Simulation summary

pristine (-111) facet of m-HfO2, C atom (in C5H7O2; bonded to H and 2 C) of reacted acetylacetone (enol) (split into C5H7O2 (on Hf) and H (on O)), coverage = 0.76/nm2 by r2SCAN on r2SCAN+rVV10 geometries (remark: other products may be lower) → Bader charge on C in the ground state 0.11 e, Q_Bader of C (final state, incl. core-hole charge) -1.25 e, change in adsorbate Bader electron population from the ground state to the core-hole state (overestimates electron transfer) 0.16